LiPN2 [I-42d], at 5 GPa by PBEsol+D3 -> CBM effective mass 0.43 m0
antifluorite Li2Se [Fm-3m] by GGA-PBEsol -> CBM effective mass 0.37 m0
cubic GeHfNi [F-43m], -3.6% (001) biaxial strain, out-of-plane dimension fixed by WC (remark: doubtful) -> CBM effective mass 0.63 m0
B1 barium telluride, (110) biaxial strain, ε = +1% by mBJ (remark: doubtful) -> CBM effective mass 0.43 m0
tetragonal AlN₂Sc [P4/mmm], +1.2% axial strain in the [110] direction by mBJ -> CBM effective mass 0.38 m0
gallium phosphide (GaP) by r²SCAN -> CBM effective mass 0.30 m0 [measured: electron mass 0.25 m_e (n-type, cyclotron mass, B along [100], pulsed-field cyclotron resonance)]
BaAlGeH [P3m1], -2% biaxial strain in the (0001) plane by GGA-PBE -> CBM effective mass 0.27 m0
tetragonal InN₃Sc₂ [I4/mmm], (001) biaxial strain, ε = +0.75% by DFT-LDA (remark: doubtful) -> CBM effective mass 0.29 m0
rhombohedral C₂SiZr [R3m] by GGA-PBEsol -> CBM effective mass 0.50 m0
K2PtCl6-type rubidium hexachlorozirconate by TPSS (remark: doubtful) -> CBM effective mass 1.99 m0
cadmium telluride (CdTe), (001) biaxial strain, ε = +1.5% by DFT-LDA -> CBM effective mass 0.05 m0 [measured: unstrained CdTe (zincblende, F-43m): electron mass 0.11 m_e (300 K)]
tetragonal C₂SiTi [P-4m2] by revPBE -> CBM effective mass 0.51 m0
O3-NaO₂Rh, (0001) biaxial strain, ε = -4.5% by MS2 -> CBM effective mass 0.74 m0
trigonal AlBN₂ [P3m1] by RPBE (remark: doubtful) -> CBM effective mass 0.47 m0
cesium silver antimony chloride double perovskite by r²SCAN -> CBM effective mass 0.36 m0
zinc-blende boron phosphide [F-43m], pressurized to 8 GPa by GGA-PBE -> CBM effective mass 0.31 m0 [measured: BP (zincblende, F-43m) at ambient pressure: electron mass 0.67 m_e (300 K)]
B1 lithium chloride by GGA-PBE -> CBM effective mass 0.46 m0
CdZn2S3 [P3m1] by r²SCAN+D3(BJ) -> CBM effective mass 0.18 m0
YScGa2N4 [P4mm] by SCAN (remark: doubtful) -> CBM effective mass 0.33 m0
cubic AsLi₂Na [Fm-3m] by GGA-PBEsol -> CBM effective mass 0.29 m0
zinc-blende CdS [F-43m], +1.2% biaxial strain in the (001) plane by WC -> CBM effective mass 0.11 m0 [measured: unstrained CdS (P63mc): electron mass 0.2 m_e (at Γ)]
tetragonal B₂NP [I-42d], +1.5% (110) biaxial strain, out-of-plane dimension fixed by rVV10 -> CBM effective mass 0.36 m0
rhombohedral scandium borate (ScBO₃) [R-3c], lattice fixed to that of LuBO₃ by GGA-PBEsol -> CBM effective mass 1.74 m0
tetragonal AlInP₂ [P-4m2], lattice fixed to that of GaAlP₂ by optB88-vdW -> CBM effective mass 0.33 m0